HSE06 run on Bi4LiNb3O14 (C2/c, No. 15), neutral V_O (site 3 of 7), calculated in a cell of 44 atoms finished: average outward movement of the atoms coordinating the defect site = 0.110 Å, greatest distance moved by any host atom = 0.477 Å